Simulation summary

Within revTPSS, Y₃PdCu (#146) is found to have a mass density of 6.11 g/cm^3 and a total DOS at the Fermi energy of 1.31 per eV per atom. TlSn2Sb (I-42d) was studied in DFT (r2SCAN), where its mass density equals 6.34 g/cm^3, its E_compound − E_competing phases equals 132 meV/atom, its cohesion energy equals 2.68 eV/atom and its total DOS at the Fermi energy equals 0.09 per eV per atom. Within r2SCAN+rVV10, KPdAs₂ (#10) is found to have a mass density of 5.00 g/cm^3, an E_compound − E_competing phases of 49 meV/atom, a cohesion energy of 3.34 eV/atom and a total DOS at the Fermi energy of 0.19 per eV per atom. Within r2SCAN+rVV10, Na2CaBr4 (I4/mmm) is found to have a mass density of 3.34 g/cm^3, an E_compound − E_competing phases of 19 meV/atom and a cohesion energy of 3.48 eV/atom. Within DFT (r2SCAN), NbMo₃Co₄Si₄ (#5) is found to have a mass density of 8.20 g/cm^3, an E_compound − E_competing phases of 47 meV/atom, a cohesion energy of 5.54 eV/atom and a total DOS at the Fermi energy of 0.45 per eV per atom. Within DFT (r2SCAN), Ag₂Mg₂₉GeO₃₂ (#65) is found to have a mass density of 4.06 g/cm^3, an E_compound − E_competing phases of 81 meV/atom and a cohesion energy of 5.06 eV/atom. NaTh₂Ga₂Ge₂N₂ (#164) was studied in DFT (r2SCAN), where its mass density equals 6.94 g/cm^3, its E_compound − E_competing phases equals 6 meV/atom, its cohesion energy equals 4.94 eV/atom and its total DOS at the Fermi energy equals 0.27 per eV per atom. Within DFT (r2SCAN), Hf6N2Po (C2221) is found to have a mass density of 13.35 g/cm^3, a cohesion energy of 6.48 eV/atom and a total DOS at the Fermi energy of 0.41 per eV per atom.